## perovskite sodium magnesium fluoride (Pnma, orthorhombic), (001) slab, 10.7 Å thick
PBEsol+D3(BJ) results
ionisation energy: 7.99 eV